Simulation summary

Compound; Space group; Case; Method; Remark; Result
ferroelectric LiTaO3; R3c; (11-20) surface, 5.1 Å film; DFT (PBE); doubtful: it includes the strain energy of another functional's geometry; surface energy 0.95 J/m2
HfZrGe2O8; I-4, tetragonal; -; DFT (r2SCAN); -; "G_Hill 101.3 GPa; polycrystalline Young's modulus (Hill) 265.5 GPa; elastic modulus C11 431.7 GPa; elastic modulus C12 181.4 GPa; elastic modulus C13 142.2 GPa; elastic modulus C33 331.4 GPa"